Calculations on nitrogen incorporated on the silicon sublattice in Ga$_{2}$SiS (space group I-42d) (Δμ at the growth limit of lowest defect ΔH$_{f}$) with r2SCAN with HSE06 band edges yield a defect formation energy with E$_{F}$ halfway between the VBM and CBM of 2.56 eV.
Calculations on a vacant gallium site in GaAl$_{2}$Sb$_{3}$ (space group Cc) (Δμ at the growth limit of lowest defect ΔH$_{f}$) with r2SCAN+rVV10 with HSE06 band edges (remark: further charges may be stable) yield a defect formation energy with E$_{F}$ halfway between the VBM and CBM of 1.80 eV.
With r2SCAN+rVV10 with HSE06 band edges, we obtain for S vacancy in Ba2SeS (space group R-3m) (in the growth that favours it most) (remark: further charges may be stable) a defect formation energy with E$_{F}$ halfway between the VBM and CBM of -0.92 eV.
Calculations on zirconium incorporated on the hafnium sublattice in hafnium(IV) iodide (space group C2/c) (Δμ at the growth limit of lowest defect ΔH$_{f}$) with r2SCAN+rVV10 with HSE06 band edges yield a defect formation energy with E$_{F}$ halfway between the VBM and CBM of 0.21 eV.
Calculations on beryllium incorporated on the boron sublattice in γ-BiBO (space group P2$_{1}$/c) (4e site at (0.32, 0.66, 0.79), most favorable growth conditions for the defect) with r2SCAN with HSE06 band edges (remark: further charges may be stable) yield a defect formation energy with E$_{F}$ halfway between the VBM and CBM of 0.19 eV.
Calculations on a vacant oxygen site in Li$_{4}$Ta$_{3}$NbO$_{12}$ (space group R3) (9b (0.05 0.34 0.61), allowed μ$_{i}$ giving the lowest defect E$_{form}$) with r2SCAN with HSE06 band edges (remark: further charges may be stable) yield a defect formation energy with E$_{F}$ halfway between the VBM and CBM of -0.24 eV.
Calculations on a vacant cesium site in C$_{6}$H$_{4}$CsNO$_{3}$ (space group P2$_{1}$/c) (chemical potentials set by the host's decomposition products) with r2SCAN+rVV10 with HSE06 band edges (remark: further charges may be stable) yield a defect formation energy with E$_{F}$ halfway between the VBM and CBM of 1.96 eV.
With r2SCAN with HSE06 band edges, we obtain for chlorine incorporated on the oxygen sublattice in Cs$_{3}$Y(PO$_{4}$)$_{2}$ (space group P2$_{1}$) (Wyckoff position 2a at (0.43, 0.32, 0.99), chemical potentials most favourable to the defect) a defect formation energy with E$_{F}$ halfway between the VBM and CBM of 1.78 eV.
With r2SCAN with HSE06 band edges, we obtain for a silver antisite on the indium site in AIS (space group R-3m) (Δμ at the growth limit of lowest defect ΔH$_{f}$) (remark: further charges may be stable) a defect formation energy with E$_{F}$ halfway between the VBM and CBM of 1.19 eV.
Calculations on a vacant barium site in low-temperature monoclinic barium bismuthate (space group P2$_{1}$/c) (Δμ at the growth limit of lowest defect ΔH$_{f}$) with r2SCAN with HSE06 band edges yield a defect formation energy with E$_{F}$ halfway between the VBM and CBM of 2.04 eV.
Calculations on an interstitial hydrogen atom in AgZnGaTe$_{3}$ (space group Cm) (Δμ at the growth limit of lowest defect ΔH$_{f}$) with r2SCAN+rVV10 with HSE06 band edges yield a defect formation energy with E$_{F}$ halfway between the VBM and CBM of 1.80 eV.
With r2SCAN with HSE06 band edges, we obtain for a vacant oxygen site in MgGe$_{2}$O$_{5}$ (space group P-1) (2i site at (0.12, 0.95, 0.25), under the growth conditions most favorable for the defect) (remark: further charges may be stable) a defect formation energy with E$_{F}$ halfway between the VBM and CBM of 0.90 eV.
With r2SCAN with HSE06 band edges, we obtain for N on O's site in orthorhombic CaTiO3 (space group Pnma) (site 8d at 0.21 0.54 0.71, in the growth that favours it most) (remark: further charges may be stable; By its imaginary polar vibration the perfect crystal would distort at 0 K, and these numbers are for the undistorted form) a defect formation energy with E$_{F}$ halfway between the VBM and CBM of 2.10 eV.
Calculations on a vacant calcium site in SrCa$_{4}$O$_{5}$ (space group C2/m) (4i site at (0.4, 0, 0.6), under the growth conditions most favorable for the defect) with r2SCAN with HSE06 band edges yield a defect formation energy with E$_{F}$ halfway between the VBM and CBM of 0.51 eV.
With r2SCAN with HSE06 band edges, we obtain for zirconium incorporated on the scandium sublattice in BaCuScS$_{3}$ (space group Cmcm) (Δμ at the growth limit of lowest defect ΔH$_{f}$) (remark: further charges may be stable) a defect formation energy with E$_{F}$ halfway between the VBM and CBM of -0.19 eV.
Calculations on O on As's site in Be2SnSiAs4 (space group I-4) (in the growth that favours it most) with r2SCAN with HSE06 band edges yield a defect formation energy with E$_{F}$ halfway between the VBM and CBM of 3.34 eV.
With r2SCAN with HSE06 band edges, we obtain for a selenium antisite on the sulfur site in Cu$_{2}$B$_{2}$SeS$_{3}$ (space group C2) (4c position, (x, y, z) = (0.25, 0.77, 0.31), growth chemical potentials minimizing the defect's E$_{form}$) a defect formation energy with E$_{F}$ halfway between the VBM and CBM of 0.16 eV.
Calculations on B on Si's site in Al4SiO8 (space group C2/m) (in the growth that favours it most) with r2SCAN with HSE06 band edges yield a defect formation energy with E$_{F}$ halfway between the VBM and CBM of 1.82 eV.
With r2SCAN with HSE06 band edges, we obtain for La on Sr's site in Sr2MgH6 (space group P-3m1) (in equilibrium with the phases into which the crystal would decompose) (remark: further charges may be stable) a defect formation energy with E$_{F}$ halfway between the VBM and CBM of -0.42 eV.
Calculations on magnesium incorporated on the copper sublattice in La$_{3}$Cu$_{3}$Bi$_{4}$ (space group I-43d) (Δμ at the growth limit of lowest defect ΔH$_{f}$) with r2SCAN+rVV10 with HSE06 band edges yield a defect formation energy with E$_{F}$ halfway between the VBM and CBM of 1.16 eV.
With r2SCAN with HSE06 band edges, we obtain for Al on Zn's site in Zn4Se3S (space group P-43m) (in the growth that favours it most) a defect formation energy with E$_{F}$ halfway between the VBM and CBM of -0.15 eV.
With r2SCAN+rVV10 with HSE06 band edges, we obtain for nitrogen incorporated on the tellurium sublattice in Au$_{3}$NbTe$_{4}$ (space group P-43m) (Δμ at the growth limit of lowest defect ΔH$_{f}$) a defect formation energy with E$_{F}$ halfway between the VBM and CBM of 2.98 eV.
With r2SCAN with HSE06 band edges, we obtain for strontium incorporated on the potassium sublattice in potassium periodate (space group I4$_{1}$/a) (chemical potentials set by the host's decomposition products) (remark: further charges may be stable) a defect formation energy with E$_{F}$ halfway between the VBM and CBM of -0.50 eV.
Calculations on a vacant copper site in CuMgInTe$_{3}$ (space group Cm) (Δμ at the growth limit of lowest defect ΔH$_{f}$) with r2SCAN+rVV10 with HSE06 band edges (remark: further charges may be stable) yield a defect formation energy with E$_{F}$ halfway between the VBM and CBM of 0.07 eV.